Computed values

Formula & Method & Remark & ΔE‡ for passage through the sheet from the physisorption well [eV] \\
\hline
H₂O (one molecule) on free-standing h-BN monolayer with a mono-H-terminated 13-atom pore (the three rings about one B, 9 rim atoms) & HSE06-D3(BJ) on r²SCAN+rVV10 geometries & r2SCAN+rVV10 missed its lab check on the few such cases measured; partly strain, at r2SCAN+rVV10's lattice constant & 0.039 \\